DFT results

- In2La6Pt in P-62m: DFT (r2SCAN) total spin moment (SOC included) 0.70 μB per formula unit
- BeBr3Cs in C2/m: r2SCAN+rVV10 V_zz(Cs) 1.79 ×10²¹ V/m², Cs-site field-gradient asymmetry parameter 0.44, modulus of the cesium nuclear quadrupole coupling e²Qq/h 0.148 MHz, maximum cesium nuclear quadrupole resonance (NQR) frequency 0.031 MHz, V_zz(Be) -0.21 ×10²¹ V/m², Be-site field-gradient asymmetry parameter 0.88